Relaxed structures from a DFT study of interstitial Li at the B core of the 30° Shockley partial in BAs (F-43m)

They can include metastable forms and reference structures, such as a clean host or a free molecule. Learned potentials proposed many of the starting structures, and made any amorphous part.

The defect in the dipole's cell (As288B288Li, net moment 1 μB), relaxed in r2SCAN:
577
Lattice="18.0959 -16.6167 0.8433 17.1672 16.6167 -0.6945 0 0 13.5337" pbc="T T T"
As 10.554 7.945 -0.267
B 12.529 8.631 -0.169
B 24.258 8.644 -0.21
B 14.577 3.103 -0.058
As 14.527 5.175 -0.114
As 20.397 5.181 -0.093
B 16.482 5.865 -0.092
B 22.335 5.88 -0.137
As 16.465 7.937 -0.104
As 22.318 7.942 -0.146
B 18.42 8.626 -0.099
As 12.548 10.714 -0.147
As 18.427 10.697 -0.075
B 14.523 11.396 -0.084
B 20.379 11.386 -0.094
As 18.508 2.414 -0.021
B 20.442 3.112 -0.047
As 14.573 13.471 -0.015
As 20.407 13.458 -0.039
B 16.546 14.167 0.01
As 10.889 -0.382 0.143
B 12.793 0.329 0.078
B 18.594 0.342 0.064
B 22.653 -2.413 0.223
B 10.935 -2.466 0.252
As 24.709 -5.86 0.379
B 9.053 -5.29 0.404
As 9.044 -3.264 0.396
As 26.687 -3.026 0.424
As 7.092 -5.928 0.501
B 26.683 -5.14 0.471
B 5.182 -2.47 0.611
B 28.715 -2.397 0.777
As 5.243 -0.37 0.75
B 3.349 0.348 0.826
As 34.769 -0.355 0.974
B 32.854 0.355 1.022
As 3.549 2.431 1.008
B 5.556 3.105 1.085
As 28.902 -0.326 1.183
As 5.597 5.184 1.157
B 29.131 3.198 1.302
As 29.147 5.246 1.326
B 7.582 5.85 1.319
B 25.25 5.917 1.447
B 9.567 8.656 1.39
As 9.645 2.358 1.496
As 27.192 2.57 1.522
As 11.564 5.165 1.494
As 23.319 5.199 1.541
As 13.517 7.941 1.54
As 25.241 7.966 1.452
As 21.43 2.422 1.645
B 11.606 3.086 1.563
B 23.355 3.132 1.586
As 17.469 5.175 1.609
B 13.529 5.863 1.557
B 19.416 5.867 1.599
As 19.396 7.934 1.588
B 15.482 8.629 1.583
B 21.342 8.624 1.559
As 15.495 10.704 1.609
As 21.343 10.687 1.578
B 17.458 11.393 1.627
B 21.529 0.351 1.729
As 15.576 2.411 1.659
B 17.519 3.105 1.658
As 17.499 13.467 1.689
B 19.457 14.163 1.679
B 17.753 -13.472 1.846
As 8.077 -0.561 1.843
As 13.754 -0.36 1.798
As 19.598 -0.35 1.759
As 25.385 -0.308 1.766
B 9.889 0.309 1.811
B 15.682 0.34 1.766
As 15.795 -14.171 1.857
As 17.801 -11.401 1.908
B 19.763 -10.713 1.925
As 19.781 -8.638 1.95
B 15.87 -7.942 1.946
As 15.852 -5.875 1.933
B 17.799 -5.184 1.922
As 11.912 -3.14 1.946
As 17.752 -3.114 1.872
B 13.839 -2.432 1.883
B 19.696 -2.421 1.869
B 13.922 -10.692 1.96
As 13.923 -8.63 1.977
B 21.746 -7.952 1.992
As 21.737 -5.874 1.974
B 11.948 -5.208 1.988
B 23.701 -5.178 2.036
As 23.664 -3.099 1.966
B 25.621 -2.37 2.027
As 25.695 -8.667 2.139
B 10.027 -7.979 2.077
As 10.018 -5.931 2.083
B 8.068 -2.565 2.094
As 27.679 -5.861 2.209
B 6.119 -5.249 2.218
B 27.168 0.576 2.183
As 6.13 -3.196 2.258
B 29.666 -5.203 2.379
B 6.335 0.314 2.444
As 29.711 -3.126 2.458
B 31.711 -2.443 2.529
As 2.381 -0.359 2.502
B 0.463 0.349 2.55
As 31.91 -0.356 2.702
B 30.039 0.361 2.802
As 6.555 2.381 2.774
As 30.09 2.462 2.936
B 28.171 5.928 3.039
B 8.578 3.026 3.091
As 8.579 5.134 3.056
As 26.206 5.303 3.138
As 10.554 7.947 3.117
B 26.193 3.299 3.164
B 10.555 5.85 3.15
B 22.341 5.877 3.246
As 22.321 7.94 3.237
B 12.528 8.633 3.218
B 24.266 8.63 3.174
As 12.545 10.718 3.242
As 12.622 2.397 3.303
As 24.317 2.463 3.282
B 14.573 3.101 3.326
B 20.448 3.11 3.335
As 14.525 5.174 3.269
As 20.401 5.179 3.29
B 16.481 5.865 3.291
As 16.465 7.937 3.279
B 18.42 8.627 3.284
As 18.429 10.699 3.307
B 14.521 11.398 3.304
B 20.382 11.388 3.288
As 20.416 13.461 3.342
B 18.613 0.343 3.445
B 24.354 0.377 3.398
As 18.513 2.414 3.361
As 14.567 13.473 3.377
B 16.54 14.167 3.4
As 18.704 -14.177 3.526
As 10.827 -0.386 3.541
As 16.681 -0.351 3.465
As 22.472 -0.338 3.458
B 12.755 0.327 3.475
B 14.856 -13.46 3.577
B 20.681 -13.479 3.55
As 14.885 -11.391 3.631
As 20.735 -11.407 3.617
B 16.835 -10.704 3.611
As 16.845 -8.634 3.633
B 18.799 -7.946 3.637
As 18.785 -5.875 3.623
B 14.871 -5.188 3.625
B 20.74 -5.186 3.645
As 14.827 -3.12 3.577
As 20.693 -3.114 3.587
B 10.926 -2.457 3.639
B 16.763 -2.423 3.551
B 22.64 -2.408 3.611
B 22.713 -10.727 3.68
As 11.006 -8.645 3.747
As 22.734 -8.643 3.7
B 12.947 -7.947 3.681
As 12.931 -5.885 3.67
B 24.708 -7.956 3.796
As 24.713 -5.859 3.762
B 9.038 -5.248 3.791
As 9.018 -3.19 3.787
As 26.704 -3.038 3.803
As 7.093 -5.93 3.885
B 26.689 -5.144 3.852
B 5.2 -2.471 3.993
B 27.227 0.567 4.005
B 28.736 -2.395 4.138
As 5.314 -0.381 4.115
B 3.393 0.341 4.19
As 34.751 -0.355 4.384
As 28.984 -0.319 4.426
B 32.83 0.353 4.436
As 3.558 2.426 4.385
B 5.56 3.102 4.459
As 5.599 5.183 4.537
B 29.134 3.199 4.65
As 27.214 2.517 4.726
As 29.148 5.243 4.699
B 7.584 5.85 4.7
B 9.566 8.658 4.775
As 9.625 2.352 4.88
B 11.596 3.079 4.947
As 11.56 5.161 4.878
As 23.316 5.202 4.934
B 13.527 5.86 4.941
B 25.247 5.923 4.861
As 13.517 7.938 4.923
As 25.239 7.969 4.857
B 21.341 8.623 4.941
As 25.523 -0.281 5.011
As 15.578 2.411 5.04
As 21.426 2.423 5.038
B 17.52 3.105 5.039
B 23.348 3.136 4.977
As 17.47 5.175 4.991
B 19.416 5.867 4.981
As 19.395 7.934 4.97
B 15.483 8.626 4.966
As 15.498 10.701 4.992
As 21.341 10.685 4.962
B 17.46 11.392 5.009
B 15.689 0.34 5.14
B 21.511 0.351 5.136
As 17.504 13.465 5.07
B 19.462 14.163 5.06
As 15.79 -14.172 5.249
B 17.75 -13.473 5.236
As 13.765 -0.36 5.168
As 19.588 -0.35 5.162
B 9.806 0.3 5.215
As 17.799 -11.401 5.293
B 13.921 -10.692 5.339
B 19.762 -10.711 5.31
As 19.781 -8.636 5.334
B 15.869 -7.942 5.329
As 15.851 -5.875 5.318
B 17.798 -5.185 5.306
As 11.915 -3.14 5.323
As 17.75 -3.115 5.257
As 23.679 -3.084 5.343
B 13.842 -2.432 5.262
B 19.693 -2.421 5.256
As 13.924 -8.631 5.36
B 21.747 -7.949 5.376
As 21.741 -5.869 5.356
B 11.949 -5.208 5.368
B 23.707 -5.169 5.416
B 25.644 -2.347 5.385
As 25.696 -8.666 5.522
B 10.026 -7.979 5.455
As 10.019 -5.932 5.454
B 8.049 -2.561 5.527
As 27.675 -5.857 5.595
B 6.115 -5.253 5.603
As 6.12 -3.202 5.649
B 29.658 -5.191 5.767
As 29.695 -3.105 5.848
As 8.05 -0.557 5.811
B 6.245 0.328 5.848
B 31.691 -2.434 5.92
As 2.405 -0.36 5.87
B 0.491 0.349 5.922
As 31.806 -0.342 6.113
B 29.857 0.387 6.203
As 6.534 2.389 6.163
As 30.035 2.468 6.32
As 8.575 5.133 6.441
B 28.176 5.913 6.419
B 8.571 3.027 6.478
B 26.264 3.122 6.513
As 26.242 5.206 6.51
B 10.553 5.848 6.534
As 10.554 7.945 6.5
B 22.333 5.881 6.629
As 22.318 7.943 6.621
B 12.529 8.632 6.598
B 24.257 8.645 6.557
As 12.547 10.716 6.62
B 24.507 0.385 6.732
As 12.628 2.399 6.683
As 18.507 2.414 6.745
As 24.344 2.444 6.652
B 14.577 3.103 6.709
B 20.44 3.113 6.719
As 14.527 5.175 6.653
As 20.396 5.181 6.674
B 16.482 5.865 6.675
As 16.465 7.937 6.663
B 18.42 8.626 6.668
As 18.427 10.697 6.692
B 14.523 11.397 6.683
B 20.379 11.386 6.673
As 20.407 13.458 6.728
As 22.555 -0.338 6.816
B 12.793 0.329 6.845
B 18.593 0.342 6.83
As 14.572 13.472 6.751
B 16.545 14.167 6.777
As 18.714 -14.177 6.906
B 20.688 -13.48 6.93
B 16.758 -2.424 6.935
As 10.889 -0.382 6.91
As 16.666 -0.352 6.852
B 14.828 -13.468 6.963
As 14.875 -11.396 7.014
As 20.738 -11.407 6.999
B 16.829 -10.707 6.994
As 16.843 -8.636 7.016
B 18.799 -7.946 7.02
As 18.787 -5.874 7.006
B 14.867 -5.189 7.009
B 20.743 -5.183 7.027
As 14.822 -3.12 6.962
As 20.7 -3.109 6.968
B 10.935 -2.466 7.019
B 22.653 -2.408 6.988
B 22.715 -10.729 7.062
As 11.001 -8.65 7.129
As 22.735 -8.644 7.083
B 12.944 -7.951 7.064
As 12.927 -5.887 7.054
As 24.71 -5.857 7.145
B 24.708 -7.955 7.179
B 9.053 -5.29 7.17
B 26.682 -5.134 7.237
As 9.044 -3.264 7.163
As 26.687 -3.021 7.187
As 7.091 -5.927 7.268
B 5.183 -2.47 7.378
B 28.707 -2.377 7.542
As 5.243 -0.37 7.517
B 3.349 0.348 7.593
As 34.768 -0.355 7.741
B 32.854 0.355 7.787
As 3.55 2.431 7.775
As 28.853 -0.296 7.925
B 5.556 3.105 7.851
As 5.597 5.184 7.924
B 29.115 3.19 8.062
As 29.141 5.238 8.09
B 7.583 5.85 8.085
As 27.182 2.525 8.25
B 25.249 5.919 8.209
As 25.24 7.967 8.217
B 9.567 8.656 8.156
As 9.645 2.358 8.263
B 11.606 3.087 8.33
B 23.352 3.134 8.344
As 11.564 5.165 8.261
As 23.319 5.2 8.306
B 13.529 5.863 8.324
As 13.517 7.942 8.307
B 21.342 8.624 8.325
As 21.343 10.687 8.345
As 15.575 2.411 8.426
As 21.429 2.423 8.41
B 17.519 3.105 8.425
As 17.469 5.175 8.376
B 19.415 5.867 8.366
As 19.396 7.934 8.355
B 15.482 8.629 8.35
As 15.495 10.704 8.376
B 17.458 11.393 8.394
B 19.457 14.163 8.446
As 19.596 -0.349 8.524
As 25.397 -0.296 8.506
B 15.682 0.34 8.532
B 21.525 0.352 8.488
As 17.499 13.467 8.456
As 15.795 -14.171 8.621
B 17.753 -13.473 8.613
As 17.751 -3.114 8.638
B 13.839 -2.432 8.65
B 19.695 -2.421 8.634
As 8.077 -0.561 8.61
As 13.754 -0.36 8.564
B 9.89 0.309 8.578
As 17.8 -11.401 8.674
B 13.917 -10.695 8.725
B 19.763 -10.713 8.692
As 13.922 -8.633 8.743
As 19.78 -8.638 8.716
B 15.868 -7.943 8.712
As 15.851 -5.876 8.7
As 21.737 -5.874 8.74
B 17.798 -5.185 8.688
As 11.912 -3.14 8.712
As 23.664 -3.096 8.729
B 10.026 -7.978 8.843
B 21.745 -7.952 8.759
As 10.018 -5.931 8.85
B 11.947 -5.208 8.755
B 23.7 -5.176 8.801
B 25.617 -2.36 8.785
As 25.695 -8.666 8.905
B 8.068 -2.565 8.861
B 27.165 0.572 8.934
As 27.679 -5.861 8.973
B 6.119 -5.249 8.986
As 6.13 -3.196 9.025
B 29.664 -5.198 9.143
As 29.707 -3.118 9.216
B 6.335 0.314 9.211
B 31.709 -2.442 9.295
As 2.382 -0.359 9.269
B 0.463 0.349 9.316
As 31.905 -0.355 9.464
B 30.03 0.355 9.539
As 6.555 2.381 9.541
As 30.088 2.458 9.69
As 8.579 5.134 9.823
B 28.17 5.927 9.802
B 8.578 3.026 9.858
B 26.193 3.297 9.888
As 26.206 5.302 9.896
B 10.555 5.85 9.917
As 10.554 7.947 9.884
B 24.266 8.63 9.94
As 24.316 2.466 10.039
As 14.525 5.174 10.036
B 22.341 5.877 10.011
As 16.465 7.937 10.046
As 22.321 7.94 10.004
B 12.528 8.634 9.984
As 12.545 10.719 10.006
B 24.341 0.379 10.124
As 12.622 2.397 10.07
As 18.513 2.414 10.128
B 14.573 3.101 10.094
B 20.448 3.11 10.101
As 20.401 5.179 10.057
B 16.481 5.865 10.059
B 18.42 8.627 10.051
As 18.429 10.699 10.074
B 14.52 11.398 10.071
B 20.382 11.388 10.055
As 14.567 13.473 10.141
As 20.416 13.461 10.109
As 16.681 -0.351 10.232
As 22.463 -0.339 10.217
B 12.755 0.327 10.242
B 18.613 0.343 10.21
B 16.54 14.167 10.166
As 18.704 -14.177 10.292
B 14.854 -13.46 10.341
B 20.681 -13.48 10.317
As 14.827 -3.12 10.344
B 16.763 -2.423 10.317
As 10.827 -0.386 10.308
As 14.885 -11.392 10.395
As 20.735 -11.407 10.384
B 16.835 -10.705 10.376
B 22.712 -10.727 10.446
As 16.845 -8.635 10.399
B 12.947 -7.947 10.447
B 18.799 -7.947 10.403
As 12.931 -5.885 10.436
As 18.784 -5.876 10.39
B 14.871 -5.188 10.391
B 20.739 -5.187 10.411
As 20.691 -3.115 10.353
B 10.926 -2.457 10.406
B 22.638 -2.41 10.373
As 11.006 -8.645 10.512
As 22.733 -8.644 10.467
As 24.712 -5.862 10.527
B 24.708 -7.958 10.562
B 9.038 -5.248 10.558
B 26.688 -5.148 10.617
As 9.018 -3.19 10.554
As 26.701 -3.044 10.56
As 7.093 -5.93 10.652
B 5.2 -2.471 10.76
B 27.228 0.567 10.758
B 28.733 -2.403 10.903
As 5.314 -0.381 10.882
B 3.393 0.341 10.957
As 34.75 -0.355 11.149
As 28.993 -0.329 11.175
B 32.829 0.354 11.197
As 3.558 2.426 11.152
B 5.56 3.102 11.226
As 5.599 5.183 11.304
B 29.148 3.204 11.407
As 27.221 2.551 11.455
As 29.152 5.249 11.462
B 7.584 5.849 11.467
B 9.566 8.656 11.542
As 9.625 2.352 11.647
As 11.56 5.161 11.645
B 25.248 5.92 11.622
As 25.24 7.969 11.623
As 25.465 -0.32 11.734
B 11.596 3.079 11.714
B 23.35 3.135 11.737
As 23.317 5.202 11.7
B 13.527 5.86 11.708
B 19.416 5.866 11.748
As 13.517 7.938 11.69
As 19.396 7.934 11.738
B 15.483 8.626 11.733
B 21.341 8.623 11.708
As 21.341 10.685 11.729
As 15.578 2.411 11.807
As 21.427 2.423 11.804
B 17.52 3.105 11.807
As 17.47 5.175 11.759
As 15.497 10.701 11.758
B 17.46 11.392 11.776
As 17.504 13.465 11.836
B 19.462 14.163 11.826
As 13.766 -0.36 11.935
As 19.587 -0.35 11.928
B 15.689 0.34 11.907
B 21.511 0.351 11.9
As 15.789 -14.172 12.012
B 17.749 -13.473 12.002
As 17.75 -3.115 12.024
B 13.842 -2.432 12.029
B 19.693 -2.422 12.022
B 9.806 0.3 11.982
As 17.799 -11.401 12.059
B 13.924 -10.689 12.104
B 19.762 -10.712 12.077
As 13.925 -8.629 12.126
As 19.78 -8.637 12.1
B 21.746 -7.951 12.143
B 15.87 -7.941 12.096
As 15.852 -5.875 12.084
As 21.739 -5.873 12.123
B 11.949 -5.208 12.135
B 17.798 -5.185 12.073
As 11.915 -3.14 12.09
As 23.669 -3.096 12.108
B 25.634 -2.371 12.146
B 10.027 -7.979 12.221
As 10.019 -5.932 12.221
B 23.704 -5.176 12.182
As 25.696 -8.667 12.289
B 8.049 -2.561 12.294
As 27.676 -5.859 12.36
B 6.115 -5.253 12.37
As 6.12 -3.202 12.416
B 29.659 -5.195 12.532
As 29.698 -3.111 12.612
As 8.05 -0.557 12.578
As 2.405 -0.36 12.637
B 6.245 0.328 12.615
B 31.692 -2.436 12.686
B 0.49 0.349 12.688
As 31.814 -0.344 12.877
As 6.534 2.389 12.93
B 29.866 0.384 12.963
As 30.039 2.472 13.084
B 8.571 3.027 13.245
As 8.575 5.133 13.208
B 28.181 5.913 13.185
Li 27.075 0.729 13.293
B 26.266 3.135 13.284
As 26.245 5.216 13.276
B 10.553 5.848 13.301
As 24.34 2.447 13.42
B 24.494 0.377 13.503
As 12.628 2.399 13.45
As 16.666 -0.352 13.619
As 22.546 -0.343 13.585
As 18.714 -14.177 13.673
B 14.833 -13.466 13.729
B 20.688 -13.48 13.697
As 14.822 -3.12 13.729
As 20.698 -3.111 13.736
B 16.758 -2.424 13.702
As 14.876 -11.394 13.781
As 20.738 -11.407 13.765
B 16.831 -10.707 13.761
B 22.715 -10.73 13.829
As 16.843 -8.635 13.783
B 12.945 -7.95 13.831
B 18.799 -7.947 13.787
As 12.927 -5.886 13.821
As 18.786 -5.874 13.773
B 14.868 -5.189 13.776
B 20.743 -5.185 13.794
As 11.002 -8.648 13.896
As 22.734 -8.645 13.85
B 24.708 -7.957 13.946
